Computed values

[r2SCAN] AuAl2 [Fm-3m], interstitial N, another low site, N next to 3 Al and 1 Au, 1.51 Å from the nearest ideal Al site: lowest of the three local vibrational mode energies of N (host atoms fixed) = 43 meV, second-lowest of the three local vibrational mode energies of N (host atoms fixed) = 63 meV, highest vibrational mode energy ħω of N (host atoms fixed) = 74 meV
[r2SCAN] palladium [Fm-3m, cubic], N–vacancy complex, nearest neighbors of N: 5 Pd (remark: run without spin, though r2SCAN would give the crystal moments): lowest of the three local vibrational mode energies of N (host atoms fixed) = 60 meV, second-lowest of the three local vibrational mode energies of N (host atoms fixed) = 60 meV, highest vibrational mode energy ħω of N (host atoms fixed) = 60 meV
[r2SCAN] Hf [P63/mmc], N migration by the interstitial mechanism, at the highest saddle for diffusion in three dimensions, N next to 3 Hf: energy ħω of the lower of the two N modes transverse to the diffusion path (frozen lattice) = 71 meV, higher vibrational energy ħω of N perpendicular to the migration path (host atoms fixed) = 89 meV
[r2SCAN] iridium monosilicide [Pnma, orthorhombic], N at a vacancy trap on the Ir sublattice, N coordinated by 3 Si and 1 Ir: lowest of the three local vibrational mode energies of N (host atoms fixed) = 71 meV, second-lowest of the three local vibrational mode energies of N (host atoms fixed) = 71 meV, highest vibrational mode energy ħω of N (host atoms fixed) = 80 meV
[r2SCAN] AlOs [Pm-3m, cubic], N_i defect, ground-state configuration, N adjacent to 2 Al and 4 Os: lowest of the three local vibrational mode energies of N (host atoms fixed) = 62 meV, second-lowest of the three local vibrational mode energies of N (host atoms fixed) = 62 meV, highest vibrational mode energy ħω of N (host atoms fixed) = 92 meV
[RPBE] nickel [Fm-3m, cubic], migration of the nitrogen interstitial, FM order, highest TS for 3D diffusion, CN(N–Ni) = 4: energy ħω of the lower of the two N modes transverse to the diffusion path (frozen lattice) = 85 meV, higher vibrational energy ħω of N perpendicular to the migration path (host atoms fixed) = 85 meV
[r2SCAN] titanium disilicide [Fddd, orthorhombic], N at a vacancy trap on the Si sublattice, N coordinated by 1 Si and 3 Ti: lowest of the three local vibrational mode energies of N (host atoms fixed) = 40 meV, second-lowest of the three local vibrational mode energies of N (host atoms fixed) = 58 meV, highest vibrational mode energy ħω of N (host atoms fixed) = 74 meV
[r2SCAN] tantalum monocarbide [Fm-3m, cubic], N_i defect, ground-state configuration, N adjacent to 1 C: lowest of the three local vibrational mode energies of N (host atoms fixed) = 85 meV, second-lowest of the three local vibrational mode energies of N (host atoms fixed) = 85 meV, highest vibrational mode energy ħω of N (host atoms fixed) = 111 meV